Computed values

(10-10)-oriented Cu4Hf3Si2 surface (P-62m, No. 189) by r2SCAN → γ_surf 2.28 J m-2
(001)-oriented InAs2Se6 surface (C2/c, No. 15) by r²SCAN+rVV10 → γ_surf 0.15 J m-2
(111)-oriented Ru4Zr3Er surface (Im-3m, No. 229) by r²SCAN+U → γ_surf 2.46 J m-2
Ir3Ge (I4/mcm), (103) surface by r2SCAN → γ_surf 2.37 J m-2
(101)-oriented GaCuGe2P4 surface (I-42m, No. 121) by r2SCAN (remark: may be polar) → γ_surf 1.02 J m-2
Cu(CO)(PF6) (P213), (100) surface by r²SCAN+U+rVV10 → γ_surf 0.10 J m-2
(310)-oriented Be3TeSe2 surface (Cmc2_1, No. 36) by r²SCAN+rVV10 → γ_surf 0.59 J m-2
(210)-oriented Re2Ba2O9 surface (Pnma, No. 62) by r2SCAN → γ_surf 0.38 J m-2
(103)-oriented tetragonal tungsten disilicide surface (I4/mmm, No. 139) by r²SCAN+rVV10 → γ_surf 2.86 J m-2
BiTe4 (R-3m), (01-12) surface by r²SCAN+rVV10 → γ_surf 0.31 J m-2
(0001)-oriented Mn2NiHgO6 surface (R3, No. 146) by r²SCAN+U → γ_surf 0.64 J m-2
K3W2O7 (I4/mmm), (001) surface by r²SCAN+rVV10 → γ_surf 0.32 J m-2
fluorite-type CuAl2 (Fm-3m), (331) surface by PBEsol → γ_surf 1.48 J m-2
(112)-oriented ScNi2YO7 surface (Imma, No. 74), no spin by r²SCAN+U (remark: may be polar) → γ_surf 1.56 J m-2
(110)-oriented GeB4Se4 surface (I-4, No. 82) by r²SCAN+rVV10 → γ_surf 0.81 J m-2
(101)-oriented Au2Pd7O10 surface (I4_1, No. 80) by r2SCAN → γ_surf 1.24 J m-2
(21-30)-oriented ReB2-type ruthenium diboride surface by r²SCAN+rVV10 → γ_surf 3.01 J m-2
(10-13)-oriented BeOs surface (P-6m2, No. 187) by r2SCAN → γ_surf 2.79 J m-2
MgMnS2 (P-4m2), (112) surface by r2SCAN → γ_surf 0.66 J m-2
(11-20)-oriented WZ gallium(III) arsenide surface by r²SCAN+rVV10 → γ_surf 0.76 J m-2 [lab value: GaAs (zinc-blende, F-43m): surface energy = 0.86 J/m² ((110) face)]
(31-1)-oriented Zr2CN surface (C2/m, No. 12) by r2SCAN → γ_surf 1.63 J m-2
(102)-oriented chalcopyrite SnMgP2 surface by r2SCAN → γ_surf 0.82 J m-2
(121)-oriented Ga2ZnGeN4 surface (I-4, No. 82) by r2SCAN → γ_surf 2.34 J m-2
(101)-oriented La3Ge4Si2N11 surface (P4bm, No. 100) by r2SCAN (remark: may be polar) → γ_surf 1.80 J m-2